Hf2Co7 (C2/m) | HSEsol | magnetic moment 1.16 μB/atom
SnC2N2Se2 (P-1), at 2 GPa | MS1 (remark: doubtful) | effective mass of electrons 1.38 m₀
Zr4NiSi4 (C2/m) | DFT (PBEsol) | formation energy -1.01 eV atom⁻¹
MgHCl (P63/mmc), +0.75% biaxial strain in the (11-20) plane | r2SCAN meta-GGA | hole effective mass m_h* harmonically averaged over directions 0.862 m₀ | strain-induced change in total energy 0.325 meV atom⁻¹ | mean in-plane stress (negative in compression) 0.411 GPa
alpha-rhombohedral B, +2.4% (11-20) biaxial strain | optB88-vdW | hole effective mass m_h* harmonically averaged over directions 0.313 m₀ [lab value: unstrained B (β-rhombohedral, R-3m): hole mass 1.8 m_e]
alpha-Mg2C3, pressurized to 12 GPa | r2SCAN meta-GGA | V/N 11.3 Å^3/atom
Au6CuAl2 (C2/m), +2.4% biaxial strain in the (001) plane | r2SCAN meta-GGA | lattice parameter a 10.48 Å | cell parameter along the b axis 4.835 Å | theoretical density 14.39 g/cm³ | mean distance to the closest neighbouring atom 2.615 Å | shortest Al–neighbor distance in the first coordination shell 2.567 Å | longest Al bond length in the first coordination shell 3.247 Å
GaCoV2 (Immm, orthorhombic) | DFT (PBEsol) | formation energy -0.26 eV atom⁻¹
Al2BN2Sb (P3m1, trigonal) | HSE06 hybrid DFT (remark: doubtful: it includes the strain energy of another functional's geometry) | formation energy -0.49 eV atom⁻¹
TiMgInCl6 (P312, trigonal) | PBEsol+U+SOC | highest spin magnetic moment among all atomic sites 0.863 μ_B | maximum on-site orbital magnetic moment (absolute value) 0.044 μ_B
CdK2Ge (Cmcm, orthorhombic), using the K2CdSn cell parameters | DFT (PBEsol) (remark: doubtful: the gap is so narrow that the bands may be crossed or inverted) | calculated bandgap energy 0.02 eV
TaMo2Si3C6 (P3m1) | rSCAN (remark: doubtful: it includes the strain energy of another functional's geometry) | formation energy 0.01 eV atom⁻¹
Be3HgS3Te (P3m1, trigonal) | TASK | hole effective mass m_h* harmonically averaged over directions 0.366 m₀
AlTi2Ru6Nb3 (Immm, orthorhombic) | HSE03 | V/N 14.7 Å^3/atom
V7Cu (Im-3m) | PET-OMAD-S (machine-learned potential) | V/N 12.7 Å^3/atom
AlCa2BaO4F (I4/mcm, tetragonal) | r2SCAN meta-GGA | V/N 13.4 Å^3/atom